Computed values

Q: What does r2SCAN meta-GGA give for ZnRh3Te6 [P-31m]?
A: The formation energy is -0.41 eV/atom.

Q: What does r2SCAN+rVV10 give for InOBr [Pmmn]?
A: The formation energy is -1.51 eV/atom.